Relaxed structures from a DFT study of SiH3 adsorbed on Ni/Si-terminated NiSi(111) precovered with 1.9 dmap per nm²

They can include metastable forms and reference structures, such as a clean host or a free molecule. Learned potentials proposed many of the starting structures, and made any amorphous part.

A slab (C15H39N3Ni56O3Si65), relaxed in rev-vdW-DF2 with the first 68 atoms held:
181
Lattice="12.7812 0 0 -2.3901 12.0786 0 0 0 25" pbc="T T F"
Si 12.391 1.375 6
Si 5.402 4.395 6
Si 11.195 7.415 6
Si 4.207 10.434 6
Ni 7.761 0.351 6.214
Ni 0.773 3.371 6.214
Ni 6.566 6.391 6.214
Ni -0.422 9.41 6.214
Si 2.795 2.331 6.349
Si 8.588 5.351 6.349
Si 1.6 8.37 6.349
Si 7.393 11.39 6.349
Si 8.068 2.721 6.425
Si 1.08 5.741 6.425
Si 6.873 8.76 6.425
Si -0.115 11.78 6.425
Ni 10.09 1.681 6.56
Ni 3.102 4.701 6.56
Ni 8.895 7.721 6.56
Ni 1.907 10.74 6.56
Si 5.46 0.657 6.774
Si 11.253 3.677 6.774
Si 4.265 6.697 6.774
Si 10.058 9.716 6.774
Ni 4.741 2.824 7.511
Ni 10.534 5.844 7.511
Ni 3.546 8.863 7.511
Ni 9.339 11.883 7.511
Ni 1.213 1.257 7.78
Ni 7.007 4.277 7.78
Ni 0.018 7.296 7.78
Ni 5.811 10.316 7.78
Si 7.483 0.404 8.517
Si 0.494 3.424 8.517
Si 6.288 6.443 8.517
Si -0.701 9.463 8.517
Ni 8.646 2.4 8.731
Ni 1.658 5.42 8.731
Ni 7.451 8.439 8.731
Ni 0.463 11.459 8.731
Si 10.668 1.36 8.866
Si 3.16 1.75 8.942
Si 3.68 4.379 8.866
Si 8.953 4.77 8.942
Si 9.473 7.399 8.866
Si 1.965 7.789 8.942
Si 2.485 10.419 8.866
Si 7.758 10.809 8.942
Ni 5.182 0.71 9.077
Ni 10.975 3.73 9.077
Ni 3.987 6.749 9.077
Ni 9.78 9.769 9.077
Si 6.345 2.706 9.291
Si -0.643 5.725 9.291
Si 5.15 8.745 9.291
Si -1.838 11.765 9.291
Ni -0.167 1.853 10.028
Ni 5.627 4.873 10.028
Ni -1.362 7.892 10.028
Ni 4.432 10.912 10.028
Ni 9.087 0.286 10.296
Ni 2.099 3.305 10.296
Ni 7.892 6.325 10.296
Ni 0.903 9.345 10.296
Si 8.368 2.453 11.033
Si 1.38 5.472 11.033
Si 7.173 8.492 11.033
Si 0.185 11.512 11.033
Ni 8.343 10.495 11.228
Ni 3.727 1.451 11.257
Ni 9.523 4.461 11.256
Ni 2.533 7.492 11.26
Si 5.743 0.388 11.415
Si 11.541 3.38 11.435
Si 4.564 6.415 11.417
Si 9.829 6.838 11.443
Si 10.362 9.431 11.434
Si 2.833 9.868 11.436
Si 11.028 0.79 11.46
Si 4.035 3.814 11.485
Ni -0.948 5.738 11.534
Ni 6.044 2.736 11.557
Ni 4.865 8.788 11.583
Ni -2.131 11.788 11.554
Si 6.067 10.766 11.726
Si 1.441 1.714 11.757
Si 7.229 4.732 11.751
Si 0.233 7.759 11.761
Ni 6.522 6.939 12.584
Ni 7.647 0.874 12.685
Ni 0.634 3.941 12.71
Ni -0.571 9.99 12.773
Ni 9.955 2.32 12.874
Ni 2.942 5.359 12.872
Ni 8.763 8.357 12.881
Ni 1.777 11.411 12.884
Si 3.376 1.373 13.643
Si 9.176 4.35 13.621
Ni 10.358 6.442 13.644
Si 2.16 7.409 13.629
Ni 3.326 9.46 13.632
Si 8.034 10.43 13.605
Ni 11.539 0.435 13.674
Ni 4.551 3.447 13.727
Si 6.654 2.55 13.84
Si -0.344 5.628 13.798
Ni 1.051 1.73 13.939
Ni 6.85 4.734 13.941
Ni 5.693 10.559 13.879
Si -1.597 11.64 13.866
Si 4.906 5.862 13.953
Ni -0.125 7.797 13.956
Si 5.221 8.339 13.956
Si 3.744 11.728 14.018
Si 10.617 8.748 14.115
Si 11.81 2.724 14.154
Si 8.184 6.564 14.248
Si 9.317 0.506 14.259
Si 2.326 3.594 14.254
Si 1.188 9.672 14.278
O 6.123 0.207 15.628
O 11.514 3.365 15.712
O 10.409 9.22 15.744
H 8.358 9.164 15.906
H 4.141 0.416 16.07
H 2.662 6.009 16.139
N 2.117 3.972 16.32
H 0.391 5.195 16.251
H -0.009 11.74 16.311
H 4.025 4.88 16.37
N 8.13 6.658 16.383
N 1.198 9.985 16.374
H 3.306 10.021 16.438
C 5.062 0.014 16.54
H 7.48 4.64 16.494
H 9.253 4.855 16.497
H 6.027 6.543 16.47
H 6.669 8.203 16.544
C 9.257 8.949 16.524
Si 9.092 0.685 16.596
H 10.185 6.999 16.591
H 0.207 8.122 16.588
H -0.886 10.225 16.612
H 2.052 1.891 16.72
H 3.677 2.624 16.709
C 2.997 5.114 16.68
H 1.993 8.054 16.698
H 0.052 2.229 16.828
C -0.379 3.249 16.817
C 0.739 4.315 16.82
C 0.03 10.78 16.839
C 8.303 5.262 16.872
C 6.83 7.171 16.881
C 9.251 7.467 16.941
C 2.472 10.599 16.869
C 2.635 2.771 17.018
C 1.102 8.63 16.978
H 8.343 1.903 17.06
H 10.457 0.776 17.215
H 6.064 11.568 17.244
H 9.337 10.926 17.389
H 5.619 1.851 17.538
C 9.263 9.883 17.726
C 5.382 0.81 17.802
H 2.958 5.282 17.771
H 0.894 4.633 17.868
H 0.116 10.948 17.929
H 8.306 5.268 17.977
H 6.817 7.128 17.985
H 9.2 7.373 18.043
H 2.475 10.457 17.966
H 10.688 2.809 18.065
H 2.579 2.922 18.111
C 11.567 3.463 18.08
H 11.226 4.511 18.132
H 1.044 8.725 18.077
H 6.259 0.383 18.31
H 8.335 9.772 18.308
H 10.117 9.66 18.387
H 4.529 0.795 18.499
H -0.623 3.246 18.983

A slab (C15H39N3Ni56O3Si65), relaxed in rev-vdW-DF2 with the first 68 atoms held:
181
Lattice="12.7812 0 0 -2.3901 12.0786 0 0 0 25" pbc="T T F"
Si 12.391 1.375 6
Si 5.402 4.395 6
Si 11.195 7.415 6
Si 4.207 10.434 6
Ni 7.761 0.351 6.214
Ni 0.773 3.371 6.214
Ni 6.566 6.391 6.214
Ni -0.422 9.41 6.214
Si 2.795 2.331 6.349
Si 8.588 5.351 6.349
Si 1.6 8.37 6.349
Si 7.393 11.39 6.349
Si 8.068 2.721 6.425
Si 1.08 5.741 6.425
Si 6.873 8.76 6.425
Si -0.115 11.78 6.425
Ni 10.09 1.681 6.56
Ni 3.102 4.701 6.56
Ni 8.895 7.721 6.56
Ni 1.907 10.74 6.56
Si 5.46 0.657 6.774
Si 11.253 3.677 6.774
Si 4.265 6.697 6.774
Si 10.058 9.716 6.774
Ni 4.741 2.824 7.511
Ni 10.534 5.844 7.511
Ni 3.546 8.863 7.511
Ni 9.339 11.883 7.511
Ni 1.213 1.257 7.78
Ni 7.007 4.277 7.78
Ni 0.018 7.296 7.78
Ni 5.811 10.316 7.78
Si 7.483 0.404 8.517
Si 0.494 3.424 8.517
Si 6.288 6.443 8.517
Si -0.701 9.463 8.517
Ni 8.646 2.4 8.731
Ni 1.658 5.42 8.731
Ni 7.451 8.439 8.731
Ni 0.463 11.459 8.731
Si 10.668 1.36 8.866
Si 3.16 1.75 8.942
Si 3.68 4.379 8.866
Si 8.953 4.77 8.942
Si 9.473 7.399 8.866
Si 1.965 7.789 8.942
Si 2.485 10.419 8.866
Si 7.758 10.809 8.942
Ni 5.182 0.71 9.077
Ni 10.975 3.73 9.077
Ni 3.987 6.749 9.077
Ni 9.78 9.769 9.077
Si 6.345 2.706 9.291
Si -0.643 5.725 9.291
Si 5.15 8.745 9.291
Si -1.838 11.765 9.291
Ni -0.167 1.853 10.028
Ni 5.627 4.873 10.028
Ni -1.362 7.892 10.028
Ni 4.432 10.912 10.028
Ni 9.087 0.286 10.296
Ni 2.099 3.305 10.296
Ni 7.892 6.325 10.296
Ni 0.903 9.345 10.296
Si 8.368 2.453 11.033
Si 1.38 5.472 11.033
Si 7.173 8.492 11.033
Si 0.185 11.512 11.033
Ni 8.343 10.495 11.228
Ni 3.726 1.451 11.257
Ni 9.522 4.461 11.256
Ni 2.532 7.493 11.259
Si 5.743 0.389 11.414
Si 11.541 3.381 11.435
Si 4.565 6.416 11.416
Si 9.829 6.838 11.443
Si 10.362 9.431 11.434
Si 2.833 9.869 11.437
Si 11.028 0.79 11.46
Si 4.035 3.815 11.486
Ni -0.948 5.738 11.533
Ni 6.044 2.736 11.557
Ni 4.865 8.789 11.584
Ni -2.131 11.788 11.553
Si 6.067 10.767 11.727
Si 1.441 1.715 11.758
Si 7.229 4.732 11.751
Si 0.232 7.76 11.762
Ni 6.522 6.94 12.585
Ni 7.647 0.875 12.685
Ni 0.633 3.943 12.711
Ni -0.571 9.992 12.773
Ni 9.955 2.321 12.875
Ni 2.943 5.362 12.871
Ni 8.763 8.358 12.881
Ni 1.777 11.414 12.884
Si 3.376 1.377 13.644
Si 9.177 4.351 13.621
Ni 10.359 6.444 13.645
Si 2.16 7.413 13.627
Ni 3.326 9.463 13.634
Si 8.034 10.431 13.605
Ni 11.539 0.437 13.674
Ni 4.551 3.45 13.728
Si 6.654 2.551 13.84
Si -0.343 5.631 13.798
Ni 1.052 1.735 13.942
Ni 6.851 4.736 13.941
Ni 5.693 10.56 13.88
Si -1.596 11.644 13.864
Si 4.907 5.863 13.952
Ni -0.124 7.799 13.956
Si 5.22 8.341 13.957
Si 3.743 11.73 14.019
Si 10.617 8.75 14.115
Si 11.81 2.725 14.155
Si 8.185 6.564 14.249
Si 9.317 0.507 14.259
Si 2.326 3.6 14.255
Si 1.187 9.677 14.279
O 6.123 0.211 15.628
O 11.514 3.361 15.715
O 10.408 9.223 15.744
H 8.357 9.162 15.907
H 4.141 0.432 16.069
H 2.629 6.04 16.118
H 0.376 5.199 16.249
N 2.116 3.997 16.319
H -0.011 11.758 16.3
H 4.009 4.936 16.361
N 8.136 6.655 16.384
N 1.19 10 16.374
H 3.298 10.031 16.446
C 5.06 0.026 16.54
H 7.493 4.634 16.494
H 9.265 4.856 16.496
H 6.034 6.534 16.472
C 9.257 8.949 16.524
Si 9.091 0.681 16.595
H 10.191 7.001 16.59
H 0.194 8.141 16.59
H 6.672 8.196 16.55
H -0.894 10.248 16.605
H 2.083 1.919 16.742
H 3.697 2.675 16.713
C 2.978 5.156 16.668
H 1.979 8.069 16.709
H 0.073 2.229 16.812
C -0.371 3.245 16.814
C 0.734 4.324 16.819
C 0.023 10.8 16.832
C 8.314 5.259 16.872
C 6.835 7.163 16.885
C 9.256 7.466 16.941
C 2.464 10.612 16.872
C 2.655 2.81 17.027
C 1.088 8.648 16.983
H 8.349 1.902 17.063
H 10.456 0.762 17.215
H 6.057 11.566 17.241
H 9.332 10.925 17.39
H 5.627 1.861 17.534
C 9.262 9.882 17.727
C 5.383 0.823 17.8
H 2.935 5.334 17.758
H 0.885 4.645 17.866
H 0.105 10.972 17.921
H 8.317 5.263 17.977
H 6.823 7.119 17.989
H 9.206 7.372 18.043
H 2.462 10.473 17.969
H 10.711 2.771 18.072
H 2.602 2.973 18.118
C 11.581 3.437 18.085
H 11.226 4.479 18.149
H 1.025 8.748 18.081
H 6.257 0.392 18.311
H 8.336 9.768 18.311
H 10.118 9.661 18.386
H 4.529 0.815 18.496
H -0.598 3.22 18.982

A slab (C15H39N3Ni56O3Si65), relaxed in rev-vdW-DF2 with the first 68 atoms held:
181
Lattice="12.7812 0 0 -2.3901 12.0786 0 0 0 25" pbc="T T F"
Si 12.391 1.375 6
Si 5.402 4.395 6
Si 11.195 7.415 6
Si 4.207 10.434 6
Ni 7.761 0.351 6.214
Ni 0.773 3.371 6.214
Ni 6.566 6.391 6.214
Ni -0.422 9.41 6.214
Si 2.795 2.331 6.349
Si 8.588 5.351 6.349
Si 1.6 8.37 6.349
Si 7.393 11.39 6.349
Si 8.068 2.721 6.425
Si 1.08 5.741 6.425
Si 6.873 8.76 6.425
Si -0.115 11.78 6.425
Ni 10.09 1.681 6.56
Ni 3.102 4.701 6.56
Ni 8.895 7.721 6.56
Ni 1.907 10.74 6.56
Si 5.46 0.657 6.774
Si 11.253 3.677 6.774
Si 4.265 6.697 6.774
Si 10.058 9.716 6.774
Ni 4.741 2.824 7.511
Ni 10.534 5.844 7.511
Ni 3.546 8.863 7.511
Ni 9.339 11.883 7.511
Ni 1.213 1.257 7.78
Ni 7.007 4.277 7.78
Ni 0.018 7.296 7.78
Ni 5.811 10.316 7.78
Si 7.483 0.404 8.517
Si 0.494 3.424 8.517
Si 6.288 6.443 8.517
Si -0.701 9.463 8.517
Ni 8.646 2.4 8.731
Ni 1.658 5.42 8.731
Ni 7.451 8.439 8.731
Ni 0.463 11.459 8.731
Si 10.668 1.36 8.866
Si 3.16 1.75 8.942
Si 3.68 4.379 8.866
Si 8.953 4.77 8.942
Si 9.473 7.399 8.866
Si 1.965 7.789 8.942
Si 2.485 10.419 8.866
Si 7.758 10.809 8.942
Ni 5.182 0.71 9.077
Ni 10.975 3.73 9.077
Ni 3.987 6.749 9.077
Ni 9.78 9.769 9.077
Si 6.345 2.706 9.291
Si -0.643 5.725 9.291
Si 5.15 8.745 9.291
Si -1.838 11.765 9.291
Ni -0.167 1.853 10.028
Ni 5.627 4.873 10.028
Ni -1.362 7.892 10.028
Ni 4.432 10.912 10.028
Ni 9.087 0.286 10.296
Ni 2.099 3.305 10.296
Ni 7.892 6.325 10.296
Ni 0.903 9.345 10.296
Si 8.368 2.453 11.033
Si 1.38 5.472 11.033
Si 7.173 8.492 11.033
Si 0.185 11.512 11.033
Ni 2.551 7.485 11.247
Ni 8.319 10.507 11.247
Ni 3.733 1.443 11.252
Ni 9.524 4.474 11.253
Si 5.755 0.37 11.436
Si 11.565 3.406 11.409
Si 4.045 3.81 11.445
Si 4.57 6.41 11.438
Si 9.82 6.854 11.446
Si 10.346 9.446 11.426
Si 2.854 9.854 11.437
Si 11.021 0.793 11.469
Ni 4.863 8.759 11.546
Ni -2.143 11.791 11.539
Ni 6.06 2.725 11.561
Ni -0.932 5.775 11.583
Si 1.432 1.714 11.749
Si 0.271 7.749 11.734
Si 7.228 4.742 11.761
Si 6.03 10.781 11.78
Ni 0.721 3.934 12.598
Ni 7.624 0.922 12.722
Ni -0.541 9.95 12.738
Ni 9.941 2.359 12.814
Ni 6.425 6.96 12.776
Ni 2.973 5.33 12.878
Ni 8.749 8.406 12.881
Ni 1.77 11.367 12.861
Si 3.382 1.335 13.603
Si 9.169 4.389 13.628
Ni 10.314 6.466 13.649
Si 2.215 7.369 13.622
Ni 3.382 9.462 13.638
Si 7.974 10.5 13.627
Ni 11.551 0.478 13.687
Ni 4.571 3.409 13.653
Si 5.47 8.664 13.841
Si -1.56 11.649 13.806
Ni 1.051 1.748 13.94
Si 6.63 2.548 13.893
Ni 6.873 4.739 13.948
Si -0.553 5.369 13.945
Ni -0.112 7.603 13.899
Si 11.866 2.861 13.98
Si 10.694 8.739 14.031
Ni 5.667 10.835 13.977
Si 4.836 5.706 14.102
Si 2.394 3.557 14.241
Si 1.199 9.551 14.219
Si 3.607 11.759 14.18
Si 9.335 0.682 14.329
Si 8.171 6.642 14.285
O 10.588 9.35 15.629
O 4.64 6.183 15.732
O 5.534 0.119 15.769
H 8.561 9.388 15.886
H 2.618 6.215 16.066
H 0.716 11.881 16.125
H 3.249 9.373 16.187
N 1.199 9.844 16.299
N 2.325 3.667 16.367
N 8.177 6.928 16.395
H 10.27 7.1 16.447
H -0.684 10.783 16.356
Si 9.449 1.59 16.509
H 1.615 1.674 16.453
H 3.401 1.858 16.533
H 0.219 3.593 16.499
H 4.397 3.921 16.548
H 0.889 5.241 16.466
H -0.364 8.428 16.512
H 6.91 8.644 16.468
C 9.47 9.122 16.466
H 10.471 2.696 16.553
H 7.312 5.001 16.609
H 9.098 5.031 16.64
C 3.551 5.907 16.586
H 6.089 7.076 16.621
H 1.29 7.765 16.693
C 0.346 11.001 16.66
C 2.6 10 16.824
H 5.255 10.782 16.756
C 2.439 2.273 16.867
C 1.041 4.228 16.859
C 3.486 4.41 16.93
C 6.979 7.641 16.907
C 9.403 7.635 16.868
C 0.635 8.614 16.922
C 3.186 11.408 16.948
H 8.172 2.187 17.04
C 8.191 5.556 16.969
H 9.637 11.097 17.317
H 9.886 0.588 17.544
C 4.602 11.264 17.504
H 3.921 7.774 17.63
H 7.399 0.175 17.738
C 9.568 10.056 17.664
H 2.584 11.97 17.689
H 2.601 9.586 17.847
H 0.382 11.167 17.753
C 3.729 6.721 17.866
H 2.394 2.282 17.971
H 1.046 4.242 17.964
H 3.447 4.274 18.027
H 9.423 7.532 17.97
H 7.051 7.72 18.007
H 0.579 8.761 18.016
H 8.175 5.624 18.071
H 10.455 9.82 18.274
H 8.674 9.964 18.3
H 4.582 6.336 18.448
H 4.609 10.661 18.428
H 2.828 6.652 18.497
